Relaxed structures from a DFT study of Ni on In's site at the In core of the Lomer edge dislocation in InP (F-43m)

They can include metastable forms and reference structures, such as a clean host or a free molecule. Learned potentials proposed many of the starting structures, and made any amorphous part.

The defect in the dipole's cell (In279NiP280, net moment 1 μB), relaxed in r2SCAN:
560
Lattice="20.6708 -20.9767 -2.0937 20.6722 20.9767 2.0832 0 0 16.707" pbc="T T T"
In 20.707 -18.764 -0.006
P 22.862 -17.259 -0.006
P 18.731 -17.211 -0.005
In 21.264 -12.777 -0.008
In 25.402 -12.816 -0.016
In 17.209 -12.65 -0.006
In 13.132 -12.45 -0.004
P 23.351 -11.27 -0.011
P 27.553 -11.348 -0.009
P 19.283 -11.204 -0.007
P 11.021 -11.098 -0.004
P 15.233 -11.1 -0.005
In 8.934 -6.934 0.005
In 13.092 -6.92 -0.006
In 17.173 -6.823 -0.011
In 21.191 -6.739 -0.007
In 25.349 -6.734 -0.008
In 29.58 -6.649 -0.008
In 33.808 -6.648 -0.009
P 11.006 -5.559 0.019
P 6.966 -5.389 -0.035
P 15.094 -5.418 -0.016
P 19.114 -5.223 -0.01
P 23.227 -5.222 -0.008
P 27.409 -5.173 -0.008
P 35.978 -5.173 -0.01
P 31.693 -5.058 -0.009
In 9.654 -1.199 0.03
In 12.383 -1.193 0.031
In 1.579 -0.764 0
In 5.731 -0.844 0.002
In 16.309 -0.842 -0.002
In 20.465 -0.763 -0.004
In 24.678 -0.734 -0.006
In 38.709 -0.734 -0.01
In 28.964 -0.646 -0.008
In 34.424 -0.646 -0.009
P 20.234 -20.209 2.083
In 23.124 -15.785 2.083
In 19.004 -15.745 2.083
P 25.279 -14.31 2.082
P 21.11 -14.249 2.083
P 17.118 -14.082 2.084
In 19.293 -9.754 2.08
In 23.365 -9.768 2.081
In 27.545 -9.798 2.08
In 11.022 -9.693 2.084
In 15.219 -9.696 2.083
P 8.916 -8.335 2.092
P 13.123 -8.326 2.083
P 25.448 -8.256 2.08
P 17.268 -8.249 2.077
P 21.314 -8.222 2.08
P 29.62 -8.205 2.08
In 11.022 -4.127 2.092
In 7.066 -4.016 2.085
In 14.983 -4.018 2.087
In 18.894 -3.764 2.083
In 23.011 -3.738 2.082
In 27.259 -3.661 2.081
In 36.129 -3.66 2.079
In 31.694 -3.508 2.08
P 9.074 -2.579 2.092
P 12.975 -2.582 2.088
P 5.259 -2.279 2.088
P 16.787 -2.277 2.083
P 20.877 -2.22 2.083
P 25.042 -2.206 2.082
P 38.345 -2.206 2.078
P 29.362 -2.115 2.081
P 34.025 -2.115 2.079
In 8.506 2.015 2.09
In 13.538 2.012 2.085
In 4.215 2.181 2.088
In 17.83 2.184 2.084
In 22.008 2.214 2.083
In 37.286 2.25 2.078
In 26.101 2.251 2.082
In 29.917 2.759 2.081
In 33.47 2.759 2.08
P 11.024 3.214 2.086
P 6.46 3.614 2.088
P 15.584 3.614 2.085
P 19.853 3.72 2.083
P 23.984 3.766 2.082
P 27.809 4.07 2.082
P 35.578 4.07 2.08
P 31.694 4.472 2.081
In 8.943 8.01 2.084
In 13.103 8.014 2.084
In 17.318 8.17 2.078
In 21.457 8.207 2.079
In 25.507 8.328 2.079
In 29.583 8.528 2.08
P 11.022 9.609 2.084
P 15.164 9.633 2.083
P 19.369 9.713 2.08
P 23.438 9.782 2.076
P 27.482 9.877 2.079
In 17.369 14.246 2.083
In 21.528 14.241 2.082
In 25.558 14.176 2.063
P 19.491 15.756 2.081
P 23.603 15.756 2.079
In 20.707 -18.764 4.172
P 22.862 -17.26 4.171
P 18.731 -17.211 4.172
In 21.262 -12.774 4.174
In 25.401 -12.814 4.18
In 17.209 -12.648 4.173
In 13.132 -12.448 4.174
P 23.351 -11.268 4.175
P 27.553 -11.347 4.171
P 19.281 -11.198 4.173
P 11.022 -11.096 4.174
P 15.233 -11.099 4.173
In 8.949 -6.92 4.174
In 13.095 -6.921 4.173
In 17.19 -6.836 4.172
In 21.2 -6.744 4.17
In 25.355 -6.736 4.17
In 29.581 -6.65 4.169
In 33.806 -6.649 4.168
P 11.023 -5.542 4.174
P 6.935 -5.434 4.174
P 15.113 -5.438 4.173
P 19.125 -5.229 4.171
P 23.235 -5.225 4.171
P 27.413 -5.174 4.169
P 35.974 -5.174 4.168
P 31.693 -5.059 4.168
In 9.656 -1.218 4.173
In 12.394 -1.226 4.173
In 1.573 -0.766 4.176
In 5.729 -0.846 4.175
In 16.317 -0.844 4.172
In 20.472 -0.766 4.172
In 24.682 -0.735 4.171
In 38.705 -0.735 4.167
In 28.965 -0.646 4.17
In 34.422 -0.647 4.168
P 7.938 0.62 4.175
P 14.107 0.619 4.173
P 3.757 0.737 4.176
P 18.288 0.739 4.172
P 22.481 0.768 4.171
P 26.697 0.828 4.171
P 36.69 0.828 4.167
P 30.577 1.376 4.169
P 32.81 1.376 4.169
In 11.025 4.809 4.174
In 6.654 5.109 4.175
In 15.391 5.109 4.173
In 19.594 5.197 4.172
In 23.711 5.233 4.17
In 27.696 5.507 4.17
In 35.691 5.506 4.168
In 31.693 5.828 4.169
P 8.921 6.447 4.174
P 13.125 6.45 4.173
P 17.436 6.668 4.172
P 21.607 6.734 4.172
P 25.596 6.895 4.169
P 29.588 7.136 4.17
P 33.799 7.136 4.168
In 11.023 11.171 4.173
In 15.172 11.183 4.172
In 19.356 11.215 4.171
In 23.432 11.234 4.163
In 27.49 11.276 4.171
P 17.27 12.724 4.171
P 25.456 12.742 4.154
P 13.096 12.773 4.173
P 21.406 12.759 4.169
In 19.707 17.24 4.172
In 23.824 17.214 4.172
P 21.84 18.758 4.171
P 20.237 -20.21 6.26
In 23.132 -15.791 6.264
In 19.008 -15.746 6.262
P 21.117 -14.254 6.261
P 25.298 -14.332 6.269
P 17.121 -14.084 6.262
In 19.292 -9.752 6.264
In 23.362 -9.761 6.261
In 27.547 -9.796 6.26
In 11.022 -9.693 6.264
In 15.218 -9.695 6.262
P 8.916 -8.334 6.257
P 13.122 -8.325 6.263
P 25.448 -8.254 6.26
P 17.267 -8.248 6.268
P 21.311 -8.219 6.263
P 29.62 -8.203 6.258
In 11.022 -4.127 6.256
In 7.066 -4.015 6.262
In 14.983 -4.018 6.26
In 18.894 -3.764 6.259
In 23.011 -3.738 6.259
In 27.259 -3.661 6.258
In 36.129 -3.661 6.256
In 31.694 -3.508 6.257
P 9.075 -2.578 6.254
P 12.975 -2.582 6.259
P 5.258 -2.279 6.262
P 16.787 -2.277 6.261
P 20.877 -2.22 6.26
P 25.042 -2.206 6.259
P 38.345 -2.206 6.256
P 29.362 -2.115 6.258
P 34.025 -2.115 6.256
In 8.506 2.014 6.261
In 13.538 2.012 6.261
In 4.215 2.181 6.264
In 17.83 2.185 6.26
In 22.008 2.214 6.259
In 26.101 2.251 6.259
In 37.286 2.25 6.256
In 29.917 2.759 6.258
In 33.47 2.759 6.257
P 11.024 3.214 6.261
P 6.46 3.614 6.262
P 15.584 3.615 6.261
P 19.854 3.72 6.261
P 23.984 3.767 6.26
P 27.809 4.071 6.258
P 35.578 4.07 6.257
P 31.694 4.473 6.257
In 8.943 8.011 6.265
In 13.103 8.015 6.263
In 17.319 8.17 6.266
In 21.46 8.212 6.262
In 25.502 8.326 6.259
In 29.583 8.53 6.258
P 11.022 9.61 6.263
P 15.165 9.633 6.262
P 19.369 9.714 6.263
P 23.44 9.79 6.26
P 27.478 9.873 6.259
In 25.531 14.145 6.258
In 17.363 14.243 6.261
In 21.518 14.237 6.259
P 23.593 15.748 6.259
P 19.483 15.754 6.26
In 20.717 -18.766 8.349
P 18.738 -17.215 8.349
In 21.264 -12.777 8.349
In 25.401 -12.812 8.349
P 23.351 -11.267 8.349
P 27.554 -11.347 8.347
In 8.934 -6.933 8.344
In 25.35 -6.733 8.348
In 29.58 -6.648 8.347
In 33.808 -6.647 8.346
P 11.006 -5.558 8.329
P 27.409 -5.172 8.348
P 35.978 -5.172 8.346
P 31.694 -5.057 8.346
In 9.654 -1.199 8.315
In 12.383 -1.194 8.316
In 5.731 -0.845 8.349
In 16.309 -0.842 8.347
In 20.465 -0.763 8.347
In 24.678 -0.734 8.347
In 38.709 -0.734 8.344
In 28.964 -0.646 8.346
In 34.424 -0.646 8.345
P 7.929 0.626 8.345
P 18.282 0.74 8.349
P 22.477 0.768 8.348
P 26.695 0.828 8.348
P 36.692 0.827 8.344
P 30.576 1.376 8.346
P 32.81 1.376 8.345
In 11.021 4.811 8.349
In 23.707 5.231 8.35
In 27.694 5.506 8.347
In 35.693 5.505 8.345
In 31.694 5.827 8.345
P 21.602 6.73 8.35
P 25.593 6.893 8.349
P 29.587 7.135 8.346
P 33.8 7.135 8.345
In 27.491 11.277 8.345
In 19.707 17.24 8.349
In 23.824 17.214 8.346
P 21.84 18.758 8.348
P 22.878 -17.271 8.351
In 17.209 -12.649 8.35
In 13.132 -12.449 8.351
P 19.283 -11.203 8.351
P 11.021 -11.098 8.351
P 15.232 -11.1 8.351
In 13.091 -6.92 8.353
In 17.173 -6.822 8.357
In 21.19 -6.737 8.351
P 6.966 -5.388 8.382
P 15.094 -5.418 8.363
P 19.113 -5.221 8.354
P 23.227 -5.221 8.35
In 1.579 -0.764 8.353
P 14.111 0.632 8.356
P 3.76 0.739 8.352
In 6.673 5.069 8.375
In 15.378 5.09 8.361
In 19.587 5.193 8.352
P 8.92 6.444 8.353
P 13.123 6.448 8.351
P 17.425 6.656 8.355
In 11.023 11.173 8.351
In 15.171 11.184 8.351
In 19.358 11.22 8.351
In 23.433 11.236 8.354
P 17.27 12.725 8.351
P 25.457 12.744 8.362
P 13.096 12.774 8.351
P 21.407 12.761 8.351
P 20.272 -20.219 10.437
In 23.132 -15.791 10.436
In 19.008 -15.747 10.437
P 21.117 -14.255 10.437
P 25.293 -14.326 10.435
P 17.121 -14.085 10.438
In 19.292 -9.754 10.438
In 23.362 -9.762 10.436
In 27.546 -9.796 10.435
In 11.019 -9.694 10.44
In 15.216 -9.696 10.439
P 8.921 -8.326 10.442
P 13.119 -8.326 10.44
P 17.266 -8.251 10.44
P 25.448 -8.254 10.436
P 21.31 -8.219 10.437
P 29.62 -8.203 10.435
In 10.985 -4.161 10.41
In 18.866 -3.754 10.441
In 22.995 -3.733 10.438
In 27.251 -3.658 10.436
In 36.137 -3.658 10.434
In 31.694 -3.506 10.435
P 12.909 -2.578 10.412
P 20.853 -2.214 10.44
P 25.029 -2.204 10.437
P 38.358 -2.205 10.433
P 29.357 -2.114 10.435
P 34.029 -2.115 10.434
In 4.237 2.173 10.446
In 17.804 2.181 10.438
In 21.996 2.213 10.436
In 37.291 2.25 10.432
In 26.095 2.251 10.435
In 29.916 2.759 10.434
In 33.47 2.758 10.433
P 11.016 3.219 10.431
P 19.836 3.711 10.44
P 23.975 3.762 10.438
P 27.806 4.069 10.435
P 35.579 4.068 10.433
P 31.693 4.471 10.433
In 8.946 8.01 10.442
In 13.101 8.015 10.439
In 17.319 8.173 10.439
In 21.457 8.208 10.439
In 25.506 8.329 10.437
In 29.583 8.528 10.435
P 11.022 9.611 10.44
P 15.163 9.633 10.439
P 19.369 9.715 10.439
P 23.438 9.783 10.441
P 27.482 9.877 10.437
In 17.369 14.246 10.439
In 21.529 14.242 10.439
P 19.491 15.757 10.439
P 23.604 15.757 10.44
In 14.952 -3.996 10.454
In 7.165 -3.924 10.455
P 9.181 -2.427 10.502
P 5.292 -2.26 10.45
P 16.753 -2.26 10.45
In 8.546 1.906 10.496
In 13.476 2 10.452
P 6.508 3.554 10.464
P 15.547 3.585 10.452
In 25.559 14.177 10.453
In 20.717 -18.767 12.524
P 22.878 -17.272 12.521
P 18.738 -17.216 12.524
In 21.264 -12.777 12.524
In 25.401 -12.812 12.522
In 17.209 -12.65 12.526
In 13.131 -12.451 12.527
P 23.35 -11.268 12.523
P 27.554 -11.347 12.522
P 19.283 -11.204 12.525
P 11.021 -11.1 12.527
P 15.232 -11.102 12.526
In 8.944 -6.915 12.528
In 13.083 -6.92 12.527
In 17.178 -6.827 12.526
In 21.19 -6.738 12.525
In 25.349 -6.732 12.523
In 29.58 -6.648 12.523
In 33.809 -6.647 12.522
P 11.016 -5.533 12.527
P 6.971 -5.376 12.527
P 15.095 -5.429 12.527
P 19.112 -5.222 12.525
P 23.225 -5.221 12.524
P 27.408 -5.172 12.523
P 35.98 -5.172 12.521
P 31.694 -5.058 12.522
Ni 9.334 -1.615 12.529
In 12.055 -1.435 12.528
In 1.629 -0.764 12.53
In 5.876 -0.832 12.529
In 16.15 -0.833 12.526
In 20.403 -0.762 12.525
In 24.653 -0.732 12.524
In 38.728 -0.733 12.52
In 28.955 -0.645 12.523
In 34.429 -0.646 12.522
P 8.287 0.334 12.529
P 13.794 0.506 12.526
P 3.846 0.711 12.529
P 18.174 0.717 12.525
P 22.432 0.759 12.524
P 26.678 0.824 12.524
P 36.704 0.824 12.52
P 30.575 1.375 12.522
P 32.81 1.374 12.522
In 11.024 4.804 12.527
In 6.665 5.082 12.528
In 15.38 5.1 12.526
In 19.586 5.192 12.525
In 23.707 5.232 12.524
In 27.694 5.505 12.523
In 35.693 5.504 12.521
In 31.694 5.825 12.522
P 8.922 6.443 12.528
P 13.122 6.45 12.527
P 17.427 6.661 12.526
P 21.601 6.727 12.525
P 25.594 6.892 12.524
P 29.587 7.133 12.522
P 33.8 7.133 12.521
In 11.023 11.174 12.528
In 15.172 11.185 12.527
In 19.36 11.221 12.527
In 23.435 11.237 12.528
In 27.498 11.281 12.526
P 17.271 12.726 12.527
P 25.461 12.743 12.533
P 13.097 12.775 12.527
P 21.41 12.763 12.527
In 19.725 17.245 12.527
In 23.86 17.224 12.525
P 21.867 18.759 12.527
P 20.238 -20.21 14.613
In 23.133 -15.792 14.608
In 19.008 -15.747 14.612
P 21.118 -14.256 14.611
P 25.299 -14.333 14.601
P 17.121 -14.086 14.613
In 19.292 -9.754 14.613
In 23.361 -9.762 14.611
In 27.546 -9.796 14.61
In 11.019 -9.695 14.615
In 15.216 -9.696 14.613
P 8.921 -8.326 14.614
P 13.119 -8.326 14.613
P 17.266 -8.251 14.612
P 25.447 -8.254 14.611
P 21.31 -8.219 14.612
P 29.62 -8.203 14.61
In 10.985 -4.163 14.644
In 14.951 -3.995 14.6
In 7.163 -3.925 14.599
In 18.867 -3.755 14.61
In 22.994 -3.733 14.611
In 27.251 -3.659 14.611
In 36.137 -3.658 14.609
In 31.694 -3.507 14.61
P 12.908 -2.578 14.644
P 9.182 -2.429 14.555
P 5.291 -2.259 14.608
P 16.753 -2.259 14.601
P 20.853 -2.214 14.61
P 25.029 -2.205 14.611
P 38.357 -2.206 14.608
P 29.357 -2.115 14.611
P 34.029 -2.115 14.609
In 8.546 1.906 14.562
In 13.476 1.999 14.6
In 4.237 2.172 14.613
In 17.803 2.18 14.613
In 21.996 2.212 14.613
In 37.291 2.25 14.609
In 26.095 2.25 14.612
In 29.916 2.758 14.611
In 33.47 2.757 14.61
P 11.015 3.219 14.623
P 6.507 3.554 14.592
P 15.547 3.584 14.6
P 19.836 3.709 14.61
P 23.975 3.762 14.611
P 27.806 4.068 14.611
P 35.579 4.067 14.609
P 31.693 4.471 14.611
In 8.946 8.01 14.614
In 13.101 8.015 14.615
In 17.319 8.173 14.613
In 21.457 8.207 14.613
In 25.506 8.327 14.612
In 29.584 8.526 14.611
P 11.022 9.611 14.616
P 15.163 9.633 14.615
P 19.37 9.715 14.614
P 23.438 9.781 14.612
P 27.483 9.874 14.612
In 17.372 14.247 14.615
In 21.534 14.245 14.613
In 25.568 14.186 14.612
P 19.495 15.758 14.614
P 23.61 15.762 14.613
P 7.929 0.627 16.713
P 14.111 0.632 16.697
P 3.76 0.739 16.707
P 18.282 0.739 16.702
P 22.477 0.768 16.701
P 26.695 0.828 16.7
P 36.692 0.827 16.697
P 30.576 1.376 16.699
P 32.81 1.376 16.699
In 11.021 4.81 16.706
In 6.673 5.069 16.682
In 15.377 5.089 16.691
In 19.586 5.19 16.698
In 23.708 5.231 16.7
In 27.695 5.504 16.699
In 35.693 5.504 16.697
In 31.694 5.825 16.699
P 8.92 6.444 16.702
P 13.123 6.448 16.703
P 17.424 6.655 16.696
P 21.601 6.726 16.699
P 25.594 6.891 16.699
P 29.588 7.133 16.7
P 33.8 7.133 16.698
In 11.023 11.173 16.704
In 15.173 11.184 16.702
In 19.36 11.22 16.701
In 23.435 11.237 16.697
In 27.498 11.281 16.698
P 17.272 12.725 16.702
P 25.461 12.743 16.69
P 13.097 12.774 16.703
P 21.411 12.763 16.7
In 19.725 17.245 16.701
In 23.86 17.223 16.701
P 21.866 18.759 16.699
